First-principles data

With rev-vdW-DF2, we obtain for the step in which adsorbed C2H2 and adsorbed O react to give adsorbed CHC and adsorbed OH on Cu(111) a C-H bond length in the transition state (breaking bond) of 1.32 angstrom, a d(H–O) at the transition state for the incipient bond of 1.34 angstrom, an imaginary frequency of the transition state (magnitude, rigid slab) of 1471 cm-1, a q_ads(TS), net Bader charge of -1.31 e and a zero-point energy contribution to the forward activation barrier of -0.16 eV.